Relaxed structures from a DFT study of the reaction O-H* + WF6 → O-WF5* + HF (first ligand exchange) on hydroxylated α-Al2O3(0001), with 5.1 terminal OH and 5.1 bridging OH per nm²

They can include metastable forms, forms that only their symmetry keeps from distorting, and reference structures, such as a clean host or a free molecule. Many lattices were held, and may come from another functional. Learned potentials proposed many of the starting structures, and made any amorphous part.

A slab (56 Al, 6 F, 28 H, 98 O and 1 W atoms), relaxed in r2SCAN+rVV10 with the first 56 atoms held:
189
Lattice="12.5758 0 0 -6.2879 10.891 0 0 0 27.5" pbc="T T F"
H 12.078 0.426 6.001
H 7.579 1.984 6.002
H 3.086 3.545 6.004
H -1.402 5.098 6.001
H 6.686 6.653 6.001
H 2.189 8.203 6
H -2.3 9.76 6
O 7.993 1.37 6.608
O 3.509 2.935 6.608
O -0.982 4.489 6.608
O 7.103 6.042 6.608
O 2.608 7.594 6.608
O -1.886 9.149 6.608
O 6.199 10.703 6.608
H 1.772 1.181 8.071
H 9.855 2.739 8.071
H 5.36 4.297 8.069
H 0.868 5.855 8.068
H -3.622 7.409 8.068
H 4.464 8.963 8.068
H -0.028 10.52 8.068
Al 7.934 1.521 8.303
Al 3.443 3.078 8.302
Al -1.048 4.634 8.303
Al 7.036 6.189 8.303
Al 2.545 7.744 8.302
Al -1.947 9.3 8.302
Al 6.138 10.856 8.303
O 1.209 1.086 8.858
O 9.294 2.642 8.858
O 4.803 4.198 8.859
O 0.311 5.755 8.858
O -4.18 7.31 8.858
O 3.904 8.866 8.857
O -0.588 10.422 8.856
O 10.981 0.625 9.012
O 3.784 1.529 9.038
O 6.489 2.181 9.012
O -0.707 3.085 9.038
O 1.997 3.737 9.012
O 7.378 4.64 9.038
O -2.493 5.293 9.012
O 2.887 6.196 9.038
O 5.591 6.848 9.012
O -1.605 7.752 9.038
O 1.1 8.405 9.012
O 6.479 9.307 9.038
O -3.392 9.96 9.012
O 1.988 10.864 9.038
Al 5.336 1.127 9.858
Al 0.844 2.683 9.858
Al 8.929 4.239 9.858
Al 4.438 5.794 9.858
Al -0.054 7.351 9.858
Al -4.545 8.906 9.858
Al 3.54 10.462 9.858
Al 2.732 0.52 10.203
Al 10.816 2.077 10.2
Al 6.323 3.633 10.198
Al 1.831 5.189 10.199
Al -2.659 6.745 10.203
Al 5.428 8.298 10.202
Al 0.935 9.854 10.199
O 4.303 0.079 11.101
O 6.741 0.545 11.118
O 9.61 0.962 11.132
O -0.187 1.636 11.097
O 2.251 2.105 11.127
O 5.112 2.519 11.136
O 7.898 3.193 11.09
O 10.339 3.663 11.125
O 0.622 4.074 11.14
O 3.404 4.749 11.094
O 5.845 5.217 11.124
O 8.71 5.634 11.138
O -1.088 6.305 11.098
O 1.352 6.771 11.123
O 4.218 7.187 11.14
O 7.002 7.859 11.101
O -3.136 8.331 11.135
O -0.274 8.743 11.141
O 2.51 9.413 11.092
O 4.951 9.882 11.126
O -4.763 10.299 11.144
Al 8.068 1.558 11.936
Al 3.575 3.12 11.949
Al 12.56 0.004 11.954
Al -0.917 4.675 11.956
Al 7.172 6.226 11.956
Al 2.676 7.783 11.95
Al -1.809 9.338 11.966
Al 5.4 1.03 12.453
Al 0.907 2.591 12.455
Al 8.999 4.142 12.456
Al 4.505 5.704 12.455
Al 0.009 7.253 12.459
Al -4.47 8.808 12.468
Al 3.611 10.363 12.453
O 8.358 0.067 13.252
O 11.221 0.484 13.284
O 1.08 0.961 13.316
O 3.861 1.627 13.273
O 6.727 2.042 13.26
O 9.174 2.503 13.293
O -0.633 3.181 13.278
O 2.234 3.6 13.287
O 4.674 4.07 13.305
O 7.458 4.748 13.258
O -2.263 5.151 13.294
O 0.183 5.617 13.307
O 2.965 6.294 13.271
O 5.832 6.714 13.285
O 8.278 7.178 13.335
O -1.525 7.856 13.282
O 1.34 8.264 13.278
O 3.781 8.734 13.314
O 6.565 9.407 13.279
O -3.148 9.833 13.307
O -0.716 10.293 13.32
Al 2.646 0.529 14.206
Al 10.735 2.068 14.212
Al 6.256 3.63 14.184
Al 1.749 5.185 14.212
Al -2.726 6.733 14.249
Al 5.352 8.295 14.217
Al 0.866 9.845 14.199
Al 8.143 1.464 14.516
Al 3.643 3.029 14.543
Al 2.747 7.687 14.547
Al -0.861 4.57 14.551
Al 7.238 6.131 14.553
Al -1.736 9.255 14.573
Al -6.235 10.802 14.552
O 5.196 2.621 15.349
O 6.995 0.403 15.367
O 9.682 1.056 15.363
O 2.495 1.971 15.405
O -2.026 3.512 15.414
O 0.697 4.171 15.375
O 6.079 5.074 15.39
O 8.764 5.711 15.415
O 1.592 6.636 15.401
O 4.298 7.283 15.373
O -2.895 8.199 15.417
O -0.177 8.838 15.372
O 5.19 9.749 15.408
O -4.673 10.406 15.378
O 7.766 3.07 15.469
O -1.216 6.174 15.514
O 2.385 9.281 15.545
O -0.319 1.505 15.554
O 3.279 4.618 15.562
O 6.873 7.729 15.567
O -2.05 10.849 15.667
Al 5.603 1.113 16.116
Al 1.04 2.624 16.111
Al 4.642 5.737 16.108
Al 0.135 7.283 16.105
Al -4.345 8.855 16.119
Al 3.735 10.404 16.107
H 7.151 2.936 16.211
Al 9.126 4.174 16.181
H 11.7 1.409 16.346
H 2.707 4.528 16.344
H 1.818 9.183 16.328
H -1.699 6.015 16.351
H 6.312 7.628 16.356
H -2.688 10.753 16.393
F -2.389 5.006 17.564
O 6.01 1.603 17.73
O 0.95 2.776 17.802
O 8.428 3.699 17.841
O 4.629 5.913 17.802
O -0.016 7.423 17.789
O -4.403 9.039 17.811
O 3.639 10.564 17.8
H 7.726 3.066 18.082
H 6.375 0.974 18.358
H 1.244 2.129 18.443
H 4.989 5.283 18.426
H 0.136 6.742 18.444
H -4.052 8.4 18.431
H 4.062 9.972 18.423
F 8.36 6.035 19.051
F 10.509 3.095 19.408
W 9.404 4.556 19.435
F -1.643 5.584 19.683
F 8.031 3.476 20.124
F 9.342 4.964 21.234

A slab (56 Al, 6 F, 28 H, 98 O and 1 W atoms), relaxed in r2SCAN+rVV10 with the first 56 atoms held:
189
Lattice="12.5758 0 0 -6.2879 10.891 0 0 0 27.5" pbc="T T F"
H 12.078 0.426 6.001
H 7.579 1.984 6.002
H 3.086 3.545 6.004
H -1.402 5.098 6.001
H 6.686 6.653 6.001
H 2.189 8.203 6
H -2.3 9.76 6
O 7.993 1.37 6.608
O 3.509 2.935 6.608
O -0.982 4.489 6.608
O 7.103 6.042 6.608
O 2.608 7.594 6.608
O -1.886 9.149 6.608
O 6.199 10.703 6.608
H 1.772 1.181 8.071
H 9.855 2.739 8.071
H 5.36 4.297 8.069
H 0.868 5.855 8.068
H -3.622 7.409 8.068
H 4.464 8.963 8.068
H -0.028 10.52 8.068
Al 7.934 1.521 8.303
Al 3.443 3.078 8.302
Al -1.048 4.634 8.303
Al 7.036 6.189 8.303
Al 2.545 7.744 8.302
Al -1.947 9.3 8.302
Al 6.138 10.856 8.303
O 1.209 1.086 8.858
O 9.294 2.642 8.858
O 4.803 4.198 8.859
O 0.311 5.755 8.858
O -4.18 7.31 8.858
O 3.904 8.866 8.857
O -0.588 10.422 8.856
O 10.981 0.625 9.012
O 3.784 1.529 9.038
O 6.489 2.181 9.012
O -0.707 3.085 9.038
O 1.997 3.737 9.012
O 7.378 4.64 9.038
O -2.493 5.293 9.012
O 2.887 6.196 9.038
O 5.591 6.848 9.012
O -1.605 7.752 9.038
O 1.1 8.405 9.012
O 6.479 9.307 9.038
O -3.392 9.96 9.012
O 1.988 10.864 9.038
Al 5.336 1.127 9.858
Al 0.844 2.683 9.858
Al 8.929 4.239 9.858
Al 4.438 5.794 9.858
Al -0.054 7.351 9.858
Al -4.545 8.906 9.858
Al 3.54 10.462 9.858
Al 2.73 0.52 10.199
Al 10.815 2.077 10.202
Al 6.326 3.632 10.202
Al 1.833 5.188 10.2
Al -2.657 6.743 10.201
Al 5.426 8.299 10.201
Al 0.936 9.856 10.201
O 4.306 0.08 11.091
O 6.745 0.55 11.128
O 9.605 0.965 11.142
O -0.19 1.638 11.094
O 2.251 2.103 11.122
O 5.117 2.519 11.14
O 7.898 3.192 11.1
O 10.337 3.662 11.131
O 0.624 4.075 11.139
O 3.409 4.747 11.093
O 5.849 5.216 11.129
O 8.71 5.63 11.142
O -1.085 6.301 11.097
O 1.354 6.771 11.125
O 4.22 7.187 11.138
O 6.999 7.858 11.096
O -3.14 8.327 11.121
O -0.273 8.744 11.136
O 2.509 9.416 11.097
O 4.945 9.884 11.124
O -4.768 10.298 11.137
Al 12.556 0.005 11.948
Al 3.576 3.116 11.947
Al -1.814 9.339 11.944
Al 8.068 1.56 11.961
Al -0.912 4.672 11.961
Al 7.172 6.229 11.956
Al 2.681 7.781 11.953
Al 5.404 1.032 12.454
Al 0.908 2.589 12.454
Al 8.997 4.145 12.457
Al 4.51 5.697 12.458
Al 0.017 7.254 12.457
Al -4.482 8.81 12.456
Al 3.604 10.364 12.459
O 8.354 0.073 13.279
O 11.216 0.487 13.281
O 1.075 0.957 13.301
O 3.862 1.623 13.266
O 6.728 2.044 13.295
O 9.169 2.52 13.329
O -0.628 3.188 13.276
O 2.238 3.597 13.275
O 4.68 4.063 13.314
O 7.461 4.739 13.28
O -2.253 5.157 13.3
O 0.187 5.622 13.314
O 2.973 6.294 13.264
O 5.833 6.714 13.291
O 8.268 7.177 13.314
O -1.529 7.849 13.256
O 1.342 8.267 13.279
O 3.78 8.733 13.317
O 6.551 9.403 13.267
O -3.153 9.824 13.271
O -0.714 10.296 13.313
Al 2.642 0.513 14.198
Al 10.749 2.065 14.216
Al 6.247 3.628 14.228
Al 1.766 5.178 14.211
Al -2.731 6.746 14.208
Al 5.348 8.296 14.225
Al 0.861 9.842 14.219
Al 3.635 3.02 14.537
Al 2.755 7.685 14.547
Al -1.754 9.239 14.53
Al 6.33 10.798 14.541
Al 8.13 1.469 14.561
Al -0.833 4.595 14.566
Al 7.234 6.144 14.552
O -0.21 8.841 15.345
O -4.694 10.392 15.339
O 6.979 0.406 15.41
O 9.683 1.06 15.374
O 2.489 1.96 15.388
O 5.178 2.602 15.375
O -1.979 3.521 15.416
O 0.713 4.163 15.373
O 6.086 5.084 15.4
O 8.793 5.725 15.375
O 1.598 6.623 15.376
O 4.304 7.276 15.381
O -2.908 8.186 15.378
O 5.177 9.75 15.402
O -0.32 1.5 15.546
O 3.275 4.61 15.534
O 7.752 3.055 15.585
O -1.181 6.19 15.598
O 6.894 7.731 15.592
O 2.373 9.264 15.571
O -2.132 10.813 15.566
Al 9.118 4.151 16.014
Al 5.506 1.039 16.052
Al 1.046 2.613 16.11
Al 4.634 5.722 16.119
Al 0.186 7.324 16.11
Al -4.327 8.873 16.121
Al 3.725 10.401 16.117
H 11.715 1.387 16.349
H 2.737 4.506 16.34
H 7.205 3.038 16.428
H -1.773 6.174 16.381
H 6.346 7.591 16.383
H 1.862 9.099 16.39
H -2.693 10.689 16.356
O 0.45 7.732 17.746
O 5.421 1.139 17.8
O 0.975 2.734 17.803
O 9.12 4.275 17.787
O 4.484 5.771 17.812
O -4.225 9.263 17.772
O 3.647 10.569 17.807
F 6.569 3.217 17.908
H 6.055 2.334 18.026
F -2.429 6.589 17.957
F 7.493 6.284 18.111
H 5.738 0.428 18.365
H 1.348 2.093 18.409
H 5.025 5.204 18.366
H 0.881 7.155 18.378
H 4.009 9.952 18.441
H -3.926 8.698 18.486
W 8.955 5.554 19.032
F -3.704 7.166 20.001
F -2.206 5.017 20.076
F 7.802 4.701 20.175

A slab (56 Al, 6 F, 28 H, 98 O and 1 W atoms), relaxed in r2SCAN+rVV10 with the first 56 atoms held:
189
Lattice="12.5758 0 0 -6.2879 10.891 0 0 0 27.5" pbc="T T F"
H 12.078 0.426 6
H 7.579 1.984 6.002
H 3.086 3.545 6.004
H -1.402 5.098 6.001
H 6.686 6.653 6.001
H 2.189 8.203 6
H -2.3 9.76 6
O 7.993 1.371 6.608
O 3.509 2.935 6.607
O -0.982 4.489 6.608
O 7.103 6.043 6.608
O 2.608 7.594 6.608
O -1.886 9.149 6.608
O 6.199 10.703 6.608
H 1.772 1.181 8.071
H 9.855 2.739 8.071
H 5.36 4.297 8.069
H 0.868 5.855 8.068
H -3.622 7.409 8.069
H 4.464 8.963 8.069
H -0.028 10.52 8.068
Al 7.934 1.521 8.303
Al 3.443 3.078 8.303
Al -1.048 4.633 8.303
Al 7.036 6.189 8.303
Al 2.545 7.744 8.303
Al -1.947 9.3 8.302
Al 6.138 10.855 8.303
O 1.209 1.086 8.858
O 9.293 2.642 8.858
O 4.803 4.198 8.859
O 0.311 5.755 8.858
O -4.18 7.31 8.858
O 3.904 8.866 8.857
O -0.588 10.422 8.857
O 10.981 0.625 9.012
O 3.784 1.529 9.037
O 6.489 2.181 9.012
O -0.707 3.085 9.038
O 1.997 3.737 9.011
O 7.378 4.64 9.038
O -2.493 5.293 9.012
O 2.887 6.196 9.038
O 5.591 6.848 9.012
O -1.605 7.752 9.038
O 1.1 8.405 9.012
O 6.479 9.307 9.038
O -3.392 9.96 9.012
O 1.988 10.864 9.038
Al 5.336 1.127 9.858
Al 0.844 2.683 9.858
Al 8.929 4.239 9.858
Al 4.438 5.794 9.858
Al -0.054 7.351 9.858
Al -4.545 8.906 9.858
Al 3.539 10.462 9.858
Al 2.731 0.52 10.203
Al 10.817 2.077 10.2
Al 6.323 3.634 10.198
Al 1.833 5.188 10.2
Al -2.659 6.744 10.201
Al 5.429 8.298 10.203
Al 0.934 9.855 10.199
O 4.304 0.079 11.096
O 6.744 0.546 11.122
O 9.609 0.958 11.136
O -0.187 1.632 11.098
O 2.252 2.104 11.127
O 5.113 2.519 11.137
O 7.896 3.194 11.088
O 10.337 3.662 11.121
O 0.625 4.075 11.133
O 3.406 4.75 11.096
O 5.845 5.216 11.124
O 8.709 5.632 11.136
O -1.086 6.307 11.094
O 1.354 6.775 11.126
O 4.218 7.19 11.141
O 7.001 7.859 11.101
O -3.137 8.327 11.129
O -0.274 8.744 11.143
O 2.51 9.413 11.099
O 4.949 9.882 11.131
O -4.765 10.297 11.143
Al 8.067 1.564 11.936
Al -0.913 4.675 11.947
Al 12.563 0.002 11.958
Al 3.577 3.119 11.957
Al 7.172 6.224 11.956
Al 2.678 7.78 11.954
Al -1.816 9.338 11.958
Al 5.396 1.036 12.451
Al 0.916 2.588 12.456
Al 8.999 4.147 12.456
Al 4.507 5.697 12.458
Al 0.01 7.254 12.459
Al -4.474 8.803 12.466
Al 3.608 10.364 12.45
O 8.359 0.066 13.272
O 11.215 0.481 13.297
O 1.082 0.954 13.319
O 3.861 1.63 13.27
O 6.725 2.04 13.267
O 9.168 2.497 13.279
O -0.627 3.185 13.254
O 2.238 3.603 13.284
O 4.678 4.066 13.314
O 7.46 4.743 13.262
O -2.258 5.158 13.282
O 0.188 5.62 13.298
O 2.966 6.299 13.27
O 5.831 6.709 13.279
O 8.28 7.174 13.33
O -1.523 7.855 13.283
O 1.343 8.274 13.29
O 3.781 8.746 13.339
O 6.559 9.407 13.285
O -3.154 9.824 13.292
O -0.721 10.296 13.311
Al 2.66 0.519 14.222
Al 10.735 2.083 14.185
Al 6.259 3.627 14.216
Al 1.751 5.183 14.214
Al 5.364 8.277 14.222
Al 0.842 9.862 14.183
Al -2.724 6.73 14.256
Al 8.122 1.488 14.521
Al -0.856 4.574 14.534
Al 3.649 3.024 14.554
Al 7.247 6.122 14.551
Al 2.745 7.682 14.552
Al -1.748 9.248 14.558
Al -6.225 10.808 14.559
O 6.996 0.411 15.391
O 9.669 1.076 15.371
O 2.487 1.974 15.4
O 5.203 2.61 15.366
O 10.542 3.507 15.353
O 0.694 4.175 15.363
O 6.078 5.08 15.391
O 8.773 5.72 15.416
O 1.587 6.637 15.396
O 4.292 7.285 15.375
O -2.893 8.2 15.422
O -0.176 8.85 15.371
O 5.202 9.746 15.434
O -4.681 10.393 15.387
O -0.319 1.521 15.547
O 7.779 3.081 15.478
O -1.209 6.171 15.516
O 6.861 7.722 15.533
O 3.283 4.617 15.569
O 2.399 9.269 15.635
O -2.105 10.849 15.559
Al 3.733 10.413 16.001
Al 5.552 1.073 16.117
Al 1.047 2.637 16.121
Al 4.645 5.741 16.118
Al 0.131 7.286 16.101
Al -4.354 8.836 16.119
Al 9.167 4.199 16.198
H 11.682 1.507 16.333
H 7.245 2.966 16.284
H 1.729 9.214 16.338
H -2.671 10.771 16.347
H 2.73 4.503 16.362
H -1.658 5.95 16.363
H 6.361 7.59 16.36
F -2.236 4.852 17.487
F 8.381 3.759 17.742
O 5.507 1.228 17.802
O 1.063 2.666 17.812
O 4.641 5.944 17.806
O 0.049 7.458 17.787
O -4.564 8.867 17.805
O 3.832 10.755 17.787
H 10.205 0.889 18.045
O 10.433 2.275 18.28
H 0.559 3.255 18.378
H 5.036 5.335 18.431
H 0.194 6.777 18.445
H -4.111 8.305 18.436
H 4.355 10.221 18.398
H 5.858 0.643 18.471
W 9.99 3.659 19.273
F -0.859 4.423 19.371
F 9.213 5.323 19.669
F 8.464 2.877 19.993
F 10.6 3.091 20.92

A slab (56 Al, 6 F, 28 H, 98 O and 1 W atoms), relaxed in r2SCAN+rVV10 with the first 56 atoms held:
189
Lattice="12.5758 0 0 -6.2879 10.891 0 0 0 27.5" pbc="T T F"
H 12.078 0.426 6
H 7.579 1.984 6.002
H 3.086 3.545 6.004
H -1.402 5.098 6.001
H 6.686 6.653 6.001
H 2.189 8.203 6
H -2.3 9.76 6
O 7.993 1.371 6.608
O 3.509 2.935 6.607
O -0.982 4.489 6.608
O 7.103 6.043 6.608
O 2.608 7.594 6.608
O -1.886 9.149 6.608
O 6.199 10.703 6.608
H 1.772 1.181 8.071
H 9.855 2.739 8.071
H 5.36 4.297 8.069
H 0.868 5.855 8.068
H -3.622 7.409 8.069
H 4.464 8.963 8.069
H -0.028 10.52 8.068
Al 7.934 1.521 8.303
Al 3.443 3.078 8.303
Al -1.048 4.633 8.303
Al 7.036 6.189 8.303
Al 2.545 7.744 8.303
Al -1.947 9.3 8.302
Al 6.138 10.855 8.303
O 1.209 1.086 8.858
O 9.293 2.642 8.858
O 4.803 4.198 8.859
O 0.311 5.755 8.858
O -4.18 7.31 8.858
O 3.904 8.866 8.857
O -0.588 10.422 8.857
O 10.981 0.625 9.012
O 3.784 1.529 9.037
O 6.489 2.181 9.012
O -0.707 3.085 9.038
O 1.997 3.737 9.011
O 7.378 4.64 9.038
O -2.493 5.293 9.012
O 2.887 6.196 9.038
O 5.591 6.848 9.012
O -1.605 7.752 9.038
O 1.1 8.405 9.012
O 6.479 9.307 9.038
O -3.392 9.96 9.012
O 1.988 10.864 9.038
Al 5.336 1.127 9.858
Al 0.844 2.683 9.858
Al 8.929 4.239 9.858
Al 4.438 5.794 9.858
Al -0.054 7.351 9.858
Al -4.545 8.906 9.858
Al 3.539 10.462 9.858
Al 2.731 0.52 10.202
Al 10.818 2.077 10.2
Al 6.322 3.634 10.197
Al 1.833 5.188 10.2
Al -2.659 6.744 10.201
Al 5.428 8.299 10.204
Al 0.934 9.854 10.199
O 4.304 0.078 11.095
O 6.744 0.545 11.121
O 9.609 0.958 11.137
O -0.187 1.632 11.099
O 2.252 2.104 11.127
O 5.114 2.519 11.134
O 7.896 3.195 11.086
O 10.337 3.663 11.12
O 0.625 4.075 11.133
O 3.406 4.749 11.096
O 5.844 5.217 11.124
O 8.709 5.633 11.137
O -1.085 6.307 11.094
O 1.355 6.775 11.126
O 4.218 7.191 11.142
O 7.001 7.86 11.104
O -3.138 8.326 11.129
O -0.274 8.743 11.143
O 2.51 9.414 11.099
O 4.95 9.883 11.134
O -4.765 10.297 11.144
Al 8.066 1.566 11.934
Al -0.914 4.675 11.946
Al 12.565 0.003 11.963
Al 3.578 3.117 11.955
Al 7.171 6.224 11.958
Al 2.678 7.781 11.955
Al -1.817 9.336 11.956
Al 5.398 1.033 12.448
Al 0.917 2.59 12.457
Al 8.997 4.15 12.454
Al 4.507 5.697 12.458
Al 0.01 7.254 12.46
Al -4.476 8.802 12.468
Al 3.607 10.366 12.452
O 8.358 0.065 13.276
O 11.216 0.486 13.305
O 1.08 0.957 13.323
O 3.864 1.628 13.263
O 6.724 2.037 13.264
O 9.165 2.498 13.274
O -0.629 3.184 13.251
O 2.241 3.604 13.283
O 4.68 4.066 13.313
O 7.457 4.745 13.259
O -2.259 5.158 13.282
O 0.189 5.62 13.297
O 2.968 6.298 13.271
O 5.83 6.712 13.281
O 8.278 7.174 13.335
O -1.523 7.85 13.285
O 1.344 8.274 13.291
O 3.781 8.749 13.339
O 6.559 9.411 13.289
O -3.154 9.82 13.289
O -0.719 10.294 13.31
Al 2.664 0.514 14.215
Al 10.73 2.09 14.176
Al 6.261 3.627 14.214
Al 1.752 5.183 14.215
Al 5.363 8.282 14.222
Al 0.842 9.861 14.188
Al -2.727 6.724 14.263
Al 8.12 1.489 14.518
Al 3.653 3.024 14.549
Al -0.853 4.574 14.533
Al 7.243 6.12 14.554
Al 2.745 7.683 14.552
Al -1.746 9.24 14.555
Al -6.227 10.819 14.572
O 10.546 3.506 15.349
O 6.998 0.414 15.401
O 9.672 1.083 15.366
O 2.498 1.962 15.384
O 5.204 2.606 15.365
O 0.694 4.169 15.352
O 6.072 5.079 15.391
O 8.768 5.711 15.419
O 1.588 6.637 15.394
O 4.293 7.286 15.373
O -2.895 8.197 15.422
O -0.176 8.846 15.373
O 5.201 9.75 15.438
O -4.68 10.394 15.387
O 7.772 3.089 15.455
O -1.208 6.164 15.523
O 6.86 7.722 15.544
O -2.105 10.84 15.543
O -0.301 1.53 15.599
O 3.281 4.608 15.584
O 2.401 9.271 15.638
Al 3.731 10.421 16.004
Al 5.543 1.066 16.113
Al 1.077 2.647 16.119
Al 4.639 5.741 16.119
Al 0.133 7.281 16.105
Al -4.354 8.837 16.118
Al 9.172 4.188 16.201
H 11.649 1.575 16.346
H 7.247 2.969 16.265
H 1.738 9.206 16.347
H -2.653 10.745 16.341
H 2.73 4.479 16.38
H -1.649 5.929 16.374
H 6.344 7.592 16.361
F -2.275 4.873 17.496
F 8.436 3.606 17.718
O 5.409 1.179 17.8
O 1.205 2.941 17.787
O 4.657 5.979 17.803
O 0.064 7.449 17.793
O -4.533 8.915 17.809
O 3.796 10.789 17.784
H 10.252 0.925 18.014
O 10.607 2.285 18.202
H 1.653 2.383 18.422
H 5.031 5.369 18.44
H 0.222 6.749 18.429
H -4.115 8.316 18.429
H 4.239 10.234 18.438
H 5.841 0.643 18.463
W 10.05 3.584 19.261
F -0.964 4.574 19.464
F 9.051 5.117 19.693
F 8.599 2.619 19.931
F 10.709 2.951 20.868

A slab (56 Al, 6 F, 28 H, 98 O and 1 W atoms), relaxed in r2SCAN+rVV10 with the first 56 atoms held:
189
Lattice="12.5758 0 0 -6.2879 10.891 0 0 0 27.5" pbc="T T F"
H 12.078 0.426 6
H 7.579 1.984 6.002
H 3.086 3.545 6.004
H -1.402 5.098 6.001
H 6.686 6.653 6.001
H 2.189 8.203 6
H -2.3 9.76 6
O 7.993 1.371 6.608
O 3.509 2.935 6.607
O -0.982 4.489 6.608
O 7.103 6.043 6.608
O 2.608 7.594 6.608
O -1.886 9.149 6.608
O 6.199 10.703 6.608
H 1.772 1.181 8.071
H 9.855 2.739 8.071
H 5.36 4.297 8.069
H 0.868 5.855 8.068
H -3.622 7.409 8.069
H 4.464 8.963 8.069
H -0.028 10.52 8.068
Al 7.934 1.521 8.303
Al 3.443 3.078 8.303
Al -1.048 4.633 8.303
Al 7.036 6.189 8.303
Al 2.545 7.744 8.303
Al -1.947 9.3 8.302
Al 6.138 10.855 8.303
O 1.209 1.086 8.858
O 9.293 2.642 8.858
O 4.803 4.198 8.859
O 0.311 5.755 8.858
O -4.18 7.31 8.858
O 3.904 8.866 8.857
O -0.588 10.422 8.857
O 10.981 0.625 9.012
O 3.784 1.529 9.037
O 6.489 2.181 9.012
O -0.707 3.085 9.038
O 1.997 3.737 9.011
O 7.378 4.64 9.038
O -2.493 5.293 9.012
O 2.887 6.196 9.038
O 5.591 6.848 9.012
O -1.605 7.752 9.038
O 1.1 8.405 9.012
O 6.479 9.307 9.038
O -3.392 9.96 9.012
O 1.988 10.864 9.038
Al 5.336 1.127 9.858
Al 0.844 2.683 9.858
Al 8.929 4.239 9.858
Al 4.438 5.794 9.858
Al -0.054 7.351 9.858
Al -4.545 8.906 9.858
Al 3.539 10.462 9.858
Al 2.731 0.52 10.202
Al 10.818 2.077 10.2
Al 6.322 3.634 10.197
Al 1.833 5.188 10.2
Al -2.659 6.744 10.201
Al 5.428 8.299 10.204
Al 0.934 9.854 10.199
O 4.304 0.078 11.095
O 6.744 0.545 11.121
O 9.609 0.958 11.137
O -0.188 1.632 11.099
O 2.252 2.104 11.127
O 5.114 2.519 11.135
O 7.896 3.194 11.086
O 10.337 3.662 11.12
O 0.625 4.075 11.134
O 3.406 4.749 11.097
O 5.844 5.217 11.124
O 8.709 5.633 11.137
O -1.085 6.307 11.094
O 1.355 6.775 11.126
O 4.217 7.191 11.142
O 7 7.86 11.104
O -3.138 8.326 11.129
O -0.274 8.743 11.143
O 2.51 9.414 11.099
O 4.95 9.883 11.134
O -4.765 10.297 11.144
Al 8.066 1.566 11.934
Al -0.913 4.675 11.947
Al 12.565 0.003 11.962
Al 3.578 3.117 11.955
Al 7.171 6.224 11.958
Al 2.678 7.781 11.955
Al -1.817 9.336 11.956
Al 5.397 1.033 12.448
Al 0.917 2.589 12.457
Al 8.998 4.15 12.454
Al 4.507 5.697 12.458
Al 0.01 7.254 12.46
Al -4.477 8.802 12.467
Al 3.607 10.365 12.452
O 8.358 0.065 13.276
O 11.215 0.486 13.304
O 1.08 0.957 13.323
O 3.864 1.629 13.264
O 6.724 2.037 13.264
O 9.165 2.498 13.274
O -0.628 3.185 13.252
O 2.241 3.604 13.284
O 4.679 4.066 13.314
O 7.457 4.746 13.258
O -2.259 5.159 13.283
O 0.189 5.62 13.299
O 2.967 6.298 13.272
O 5.83 6.712 13.281
O 8.278 7.174 13.334
O -1.524 7.85 13.284
O 1.344 8.274 13.291
O 3.781 8.748 13.339
O 6.559 9.411 13.289
O -3.155 9.82 13.288
O -0.719 10.294 13.31
Al 2.663 0.514 14.217
Al 10.73 2.09 14.176
Al 6.261 3.627 14.213
Al 1.751 5.183 14.216
Al 5.363 8.281 14.223
Al 0.842 9.861 14.189
Al -2.728 6.725 14.261
Al 8.12 1.489 14.518
Al -0.853 4.574 14.535
Al 3.654 3.024 14.551
Al 7.243 6.121 14.553
Al 2.745 7.683 14.552
Al -1.746 9.24 14.553
Al -6.228 10.818 14.569
O 6.998 0.415 15.402
O 9.672 1.083 15.367
O 2.498 1.963 15.387
O 5.205 2.606 15.367
O 10.546 3.507 15.351
O 0.695 4.169 15.356
O 6.073 5.079 15.39
O 8.768 5.712 15.418
O 1.588 6.637 15.395
O 4.293 7.286 15.373
O -2.895 8.197 15.421
O -0.177 8.847 15.373
O 5.199 9.75 15.438
O -4.682 10.394 15.387
O 7.772 3.09 15.452
O -1.209 6.164 15.526
O 6.86 7.722 15.545
O -2.108 10.841 15.538
O -0.305 1.529 15.59
O 3.283 4.61 15.586
O 2.4 9.272 15.635
Al 3.73 10.421 16.005
Al 5.541 1.064 16.113
Al 1.073 2.643 16.118
Al 4.642 5.742 16.119
Al 0.132 7.282 16.106
Al -4.354 8.838 16.117
Al 9.171 4.19 16.201
H 11.649 1.569 16.341
H 7.245 2.972 16.261
H 1.739 9.206 16.347
H -2.651 10.746 16.34
H 2.728 4.486 16.379
H -1.651 5.93 16.375
H 6.345 7.59 16.362
F -2.283 4.872 17.502
F 8.421 3.613 17.715
O 5.388 1.146 17.8
O 1.165 2.906 17.793
O 4.675 5.977 17.804
O 0.064 7.452 17.795
O -4.524 8.921 17.809
O 3.796 10.788 17.785
H 10.24 0.926 18.021
O 10.581 2.285 18.217
H 1.606 2.34 18.425
H 5.073 5.375 18.433
H 0.2 6.749 18.432
H -4.105 8.325 18.431
H 4.244 10.234 18.437
H 5.855 0.641 18.463
W 10.019 3.585 19.27
F -0.991 4.566 19.485
F 9.029 5.127 19.691
F 8.556 2.631 19.93
F 10.661 2.949 20.883
